We ran RPBE on rescaled rev-vdW-DF2 geometries on tantalum incorporated at one Al lattice site 5.4 Å beneath the Al<sub>3</sub>Ti(110) surface (Al-terminated) (remark: the same calculation in rev-vdW-DF2 missed its lab check on pure metals) and found that its ΔE<sub>sub</sub> (Ta from Ta(s), Al to Al(s)) is 1.20 eV. When an ordered monolayer of the sulfonic acid C10H5F17O3S (R-SO3H → RSO3* + H*, R = 1H,1H,2H,2H-perfluorodecyl, H* on a surface anion) on bare (111)-oriented Cu<sub>2</sub>O surface is calculated with optB88-vdW on rev-vdW-DF2 geometries (remark: not checked against measurements; a non-stoichiometric surface may be more stable; a small difference, which magnifies errors; at one density or more, includes a rearrangement of the surface), the reaction energy per additional molecule as coverage goes from 1.61 to 2.15 nm⁻² (negative if favourable) is -3.6 eV and the reaction energy per additional molecule as coverage goes from 2.15 to 3.23 nm⁻² (negative if favourable) is -4.1 eV. We ran r2SCAN+rVV10 on the reaction Hhfac → hfac* + H* (by O-H scission, opening one of the surface's Si-O bonds; Hhfac = hexafluoroacetylacetone (enol)) on methylated amorphous SiO2 (a model of SiOCH), with 2.8 Si-CH3 and 1.4 OH per nm² (1.45 nm² cell) (remark: not checked against measurements; one patch of a glass that a learned potential made; the slab may have a lower form) and found that its energy change of reaction from isolated reactants to adsorbed products is 0.15 eV. We ran r2SCAN-D4//PBE0-D3(BJ) on the gas-phase reaction CH3CH2CH2CH3 → CH3CHCHCH3 + H2 (remark: not checked against measurements) and found that its 298 K enthalpy of reaction is 118.1 kJ mol⁻¹. When Te-doped 3C-SiC (F-43m, 7.6×10²⁰ cm⁻³, 1.56% of Si sites substituted) (periodically doped with neutral impurities, r2SCAN cell parameters from before doping, excluding SOC) is calculated with LAK on r2SCAN geometries (remark: not checked against measurements), the Fermi level relative to the conduction band minimum in the rigid-band model of the undoped host with the same number of electrons is 0.627 eV and the rigid-band density of states at the Fermi level of the undoped host at the same electron concentration is 4e+21 per eV per cm³. When benzotriazole adsorbed on TiN(111), with a full layer of NH in the places of the next N (adsorbed without dissociation, 1.08/nm²) is calculated with rev-vdW-DF2 (remark: not checked against measurements; an idealized termination), the adsorption energy, negative when adsorption is favourable is -0.58 eV. When gaseous c-C5F10⁻ (doublet, anion of: decafluorocyclopentane) is calculated with ωB97X-D3(BJ), the Hirshfeld q<sub>min</sub>(F) is -0.13 e, the maximum Hirshfeld partial charge among the F atoms is -0.12 e, the Hirshfeld partial charge on each carbon atom is 0.05 e, the lowest Hirshfeld atomic spin density among the F atoms is 0.03, the maximum Hirshfeld net spin (α − β) at any one fluorine centre is 0.05 and the Hirshfeld spin on each C is 0.11. We ran r2SCAN + Boltzmann transport with a constant mean free path on BaPt (space group P63/mmc) (r2SCAN structure) (remark: this method missed its lab check; a component's sign depends on the scattering that is assumed; the bands' parts of the mean Hall coefficient nearly cancel, so unequal scattering could change even its sign) and found that its ordinary low-field Hall coefficient R<sub>H</sub> for B ∥ a at 295 K (negative for electrons) is -5.33 ×10⁻¹⁰ m³/C, its initial slope dρ_H/dB of the ordinary Hall resistivity at 295 K for B ∥ c (negative if electron-like) is 11.2 ×10⁻¹⁰ m³/C and its ordinary Hall effect (OHE) coefficient averaged over orientations at 295 K (weak field, negative for electrons) is 0.173 ×10⁻¹⁰ m³/C. We ran scalar-relativistic MP2 on a pair of neutral Sc atoms in vacuum (lowest electronic state found, head-on collision, vs. center-of-mass energy) (remark: not checked against measurements) and found that its distance of closest approach at 1 eV is 1.820 Å, its distance of closest approach at 3 eV is 1.681 Å, its distance of closest approach at 30 eV is 1.228 Å, its distance of closest approach at 100 eV is 0.941 Å, its distance of closest approach at 300 eV is 0.711 Å and its distance of closest approach at 1000 eV is 0.483 Å. We ran optB86b-vdW on r2SCAN geometries on vacancy-mediated migration of silver in WC (tungsten carbide) (space group P-6m2, No. 187) (substitutional on the C site, paired with V_C) (remark: the same calculation in r2SCAN missed its lab check; an upper bound) and found that its activation energy for diffusion with a frozen-in vacancy concentration is 2.74 eV. We ran PBEsol ΔSCF on HSE06 geometries on an O atom (bonded to 1 Si at 1.61 Å and 1 Al at 1.74 Å with an angle of 168°; 3.3 Å from the defect's centre; 1.2 Å into the amorphous Al2O3 from the interface) at a Si dangling bond (backed by three Si) (charge 0; spin moment 1 μB; 0.6 Å into the Si from the interface) in a stack of Si(001)–Al<sub>2</sub>O<sub>3</sub> interface (remark: atoms' shifts narrowly missed their lab check; one small model of the interface) and found that its O 1s core-level shift in the initial-state approximation, relative to the average for atoms inside the amorphous Al<sub>2</sub>O<sub>3</sub> in the absence of the defect is -0.36 eV and its ΔBE(O 1s), final-state component, w.r.t. avg. BE inside defect-free a-Al<sub>2</sub>O<sub>3</sub> is -0.71 eV. When NH<sub>3</sub>-induced Si–Si bond scission in the silicon model cluster Si(OH)<sub>3</sub>–SiH<sub>3</sub> in the aqueous phase (3 additional explicit H₂O, etchant at 1 mol L⁻¹, associative reaction path) is calculated with r2SCAN-D4/SMD//B3LYP-D4 (remark: this method missed its lab check), the product-complex free energy at 25 °C, referenced to the free reactants is -62.4 kJ mol⁻¹.